monoclinic SbAs₃O₆ (space group P2₁, No. 4) by DFT-HSE06 -> net magnetic moment μ 0.00 μB per atom
trigonal InBr₃ (space group P-3, No. 147) by DFT-r2SCAN -> net magnetic moment μ 0.00 μB per atom
tetragonal ordered Hg₀.₅Zn₀.₅S (space group I-42d, No. 122) by HSE06+D3 -> net magnetic moment μ 0.00 μB per atom
PbSe4 (space group P212121) by r2SCAN+rVV10 -> net magnetic moment μ 0.00 μB per atom